Calculated properties

formula & space group & case & expt. & theory & remark & result \\
\hline
K$_{4}$BaU$_{3}$O$_{12}$ & R$\bar{3}$ & - & - & r2SCAN+rVV10 & - & density 5.96 g/cm³; energy above competing phases 31 meV/atom; cohesive energy 5.93 eV/atom \\
CuVBr$_{4}$ & P$\bar{4}$2c & - & - & r²SCAN & the magnetic order is undecided & largest atomic moment 1.75 μB; magnetisation 0.12 T; lead of parallel spins over the best other order 1 meV per magnetic atom \\
TlMnF3 & Pm-3m & - & - & HSE & - & energy of formation -2.48 eV per atom \\
Ni6FeMgH2 & Fm-3m & - & - & r²SCAN & - & volume 9.4 Å³ per atom \\
Na$_{2}$RhGeO$_{6}$ & R3 & - & - & r²SCAN & - & computed least direct gap 0.60 eV \\
Fe3GeO6 & P1 & - & - & r2SCAN+U & - & net moment 0.40 μB per atom \\
AuBe$_{2}$N & P$\bar{3}$m1 & - & - & r²SCAN & - & net moment 0.00 μB per atom \\
MnO & P2$_{1}$/c & - & MnO (cubic, Fm-3m): formation enthalpy -385.1 kJ/mol (298 K) & r²SCAN & - & energy of formation -1.84 eV per atom \\
LiLaAs2 & P21/m & - & - & r²SCAN & - & density 5.53 g/cm³; energy above competing phases -10 meV/atom; cohesive energy 4.03 eV/atom; states at Fermi level 0.08 per eV per atom \\
Sr$_{2}$NbVO$_{6}$ & I4/m & element: V & - & PBEsol+U+V (U and V by linear response) & - & largest moment of an atom by PBEsol+U+V 1.50 μB \\
Mg$_{2}$AlSbO$_{6}$ & R3 & - & - & HSE & - & computed band gap 5.49 eV \\
Rb2CuO2 & I4/mmm & - & - & r²SCAN & - & volume 22.6 Å³ per atom \\
Li$_{2}$Ni$_{3}$F$_{12}$ & P312 & element: Li & - & r²SCAN & - & computed band gap with all the Li removed 0.58 eV \\
TaC & P6$_{3}$/mmc & - & TaC (face-centred cubic, Fm-3m): density 14.3 g/cm³ & GGA-PBEsol & - & density 14.66 g/cm³; states at Fermi level 0.35 per eV per atom \\
LiAuF$_{4}$ & I4/mcm & - & - & r²SCAN & - & density 6.32 g/cm³; energy above competing phases 50 meV/atom; cohesive energy 3.29 eV/atom \\
Cs4KBr5 & Amm2 & - & - & r2SCAN+rVV10 & - & net moment 0.00 μB per atom \\